With AM05, we obtain for CrPSiO (space group Pmc2<sub>1</sub>) (+−+− spin arrangement) a net magnetic moment of 0.00 μB per atom.
With r²SCAN, we obtain for intermetallic Rh<sub>5</sub>Co (space group P-3m1) a net magnetic moment of 0.43 μB per atom.
Calculations on the sodium rhenium hydride Na<sub>3</sub>ReH<sub>6</sub> (space group Fm-3m) with DFT-LDA yield a net magnetic moment of 0.20 μB per atom.
Calculations on the hafnium zirconium vanadium nitride HfZr<sub>2</sub>VN<sub>4</sub> (space group Cm) (+1.5% uniaxial deformation along [100]) with HISS yield a net magnetic moment of 0.00 μB per atom.
Calculations on the palladium manganese nickel sulfide Pd<sub>6</sub>MnNiS<sub>8</sub> (space group P2/m) (+0.5% uniaxial deformation along [100]) with HSE yield a net magnetic moment of 0.30 μB per atom.
With GGA-PBEsol, we obtain for intermetallic ScMn<sub>2</sub>Ga<sub>4</sub> (space group I4/mmm) a net magnetic moment of 0.50 μB per atom.
With r2SCAN+D3(BJ), we obtain for oxygen (O) (space group P4<sub>1</sub>2<sub>1</sub>2) a net magnetic moment of 1.00 μB per atom.
With PBEsol+SOC, we obtain for intermetallic CrRh<sub>2</sub>Pb (space group I4/mmm) (-1% equibiaxial strain in (001)) a net magnetic moment of 0.00 μB per atom.
With HSE, we obtain for the cadmium chromium tin oxide CdCr<sub>2</sub>SnO<sub>6</sub> (space group R3) a net magnetic moment of 0.60 μB per atom.
Calculations on intermetallic FeNi<sub>3</sub> (space group I4/mmm) with DFT-LDA (remark: not the ground state; doubtful) yield a net magnetic moment of 0.00 μB per atom. Experiment gives FeNi3 (Cu3Au type, Pm-3m) a saturation moment per atom of 1.2 μB (0 K, ordered state).
With rVV10, we obtain for C<sub>10</sub>H<sub>8</sub>Br<sub>2</sub>F<sub>2</sub>Sb<sub>2</sub>Ni (space group P-1) a net magnetic moment of 0.04 μB per atom.
Calculations on the magnesium chromium fluoride MgCrF<sub>5</sub> (space group C2/c) with AK13 yield a net magnetic moment of 0.43 μB per atom.
With GGA-PBEsol, we obtain for intermetallic Ni<sub>7</sub>Sn (space group P-6m2) (-3.6% equibiaxial strain in (0001)) a net magnetic moment of 0.23 μB per atom.
Calculations on anti-ThCr2Si2-type Gd<sub>2</sub>BiO<sub>2</sub> (-2% equibiaxial strain in (001)) with HSE12s yield a net magnetic moment of 2.81 μB per atom.
With PBEsol+U, we obtain for RbCrSe<sub>2</sub>O<sub>8</sub> (space group P-3) (↑↑↓) a net magnetic moment of 0.08 μB per atom.
With SCAN+rVV10, we obtain for potassium trichloronickelate(II) (KNiCl<sub>3</sub>) (space group Pm-3m) (constrained to the KHgCl<sub>3</sub> lattice) a net magnetic moment of 0.40 μB per atom.
With HSE, we obtain for the barium silver manganese sulfide BaAg<sub>2</sub>MnS<sub>4</sub> (space group I222) ([001], [100] shear strain component = +2.25%) a net magnetic moment of 0.39 μB per atom.
Calculations on intermetallic VMnAl<sub>2</sub> (space group P4/mmm) (-3% equibiaxial strain in (001)) with PBEsol+SOC yield a net magnetic moment of 0.65 μB per atom.
Calculations on Ni2Mo3O8 (space group P63mc) (+2% biaxial strain in the (0001) plane, other dimensions held) with r²SCAN (remark: doubtful: this method may have relaxed the cell to another structure than the given one) yield a net magnetic moment of 0.31 μB per atom.
Calculations on the niobium ruthenium iridium oxide Nb<sub>2</sub>RuIrO<sub>8</sub> (space group Imm2) (+1% equibiaxial strain in (001)) with r²SCAN yield a net magnetic moment of 0.08 μB per atom.
With PBEsol+SOC, we obtain for the gold copper iron oxide AuCuFe<sub>2</sub>O<sub>4</sub> (space group P-6m2) (-2.4% equibiaxial strain in (0001)) a net magnetic moment of 0.91 μB per atom.
With r²SCAN, we obtain for cubic triiron tetraoxide (+2% [110] uniaxial strain, lateral dimensions fixed) a net magnetic moment of 0.57 μB per atom. When unstrained Fe3O4 (Fd-3m) is measured, the saturation moment per atom is 0.586 μB (approximate).
With r²SCAN, we obtain for Mg2MnIBr5 (space group Cm) (spins alternating (001) planes) a net magnetic moment of 0.00 μB per atom.
Calculations on CoNi2Pd (space group P4/mmm) (on the lattice of CoPt2Pd) with GGA-PBEsol yield a net magnetic moment of 0.87 μB per atom.
Calculations on chromium(II) pyrophosphate (Cr<sub>2</sub>P<sub>2</sub>O<sub>7</sub>) (space group P2<sub>1</sub>/c) with HSE yield a net magnetic moment of 0.73 μB per atom.
Calculations on the samarium gold germanide SmAuGe (space group Cmc2<sub>1</sub>) (under biaxial strain of -3% in the (0001) plane, other dimensions fixed) with GGA-PBEsol yield a net magnetic moment of 0.00 μB per atom.
Calculations on intermetallic Mn<sub>2</sub>NiAl<sub>3</sub> (space group P4/mmm) with PBEsol+SOC yield a net magnetic moment of 0.70 μB per atom.
With PBEsol+SOC, we obtain for intermetallic Gd<sub>2</sub>Zn<sub>2</sub>Cu (space group C2/m) a net magnetic moment of 2.91 μB per atom.
Calculations on the titanium vanadium hafnium sulfide TiVHf<sub>2</sub>S<sub>8</sub> (space group P-3m1) with r²SCAN yield a net magnetic moment of 0.08 μB per atom.
Calculations on the zirconium titanium chromium sulfide Zr<sub>2</sub>TiCrS<sub>8</sub> (space group P-3m1) with DFT-LDA yield a net magnetic moment of 0.18 μB per atom.
Calculations on the lithium manganese telluride Li<sub>4</sub>MnTe<sub>4</sub> (space group I-42m) with GGA-PBEsol yield a net magnetic moment of 0.33 μB per atom.
Calculations on intermetallic Fe<sub>5</sub>In (space group Cmmm) with r²SCAN yield a net magnetic moment of 2.19 μB per atom.